Simulation summary

Compound  Space group  Functional  B_0 [GPa]
ZrPt₂Se₃Te₃  P3m1, No. 156  rVV10  46